Q: What does GGA-PBEsol give for the (001) surface of TaPd2 [I4/mmm] (8.4 Å film)?
A: The work function φ is 5.13 eV.

Q: What does optB88-vdW give for the TiSnS3Se(110) surface [Imm2, orthorhombic] (film thickness 5.0 Å)?
A: The work function φ is 5.31 eV.